{"compound": "cubic Pr₂O₃(110) grown on GdScO₃(001), lattice match 2", "method": "r2SCAN+rVV10 with HSE06 band edges", "remark": "4f levels left out", "valence band offset of Pr₂O₃ with respect to GdScO₃ [eV]": -0.00328, "conduction band offset of Pr₂O₃ with respect to GdScO₃ [eV]": -1.24}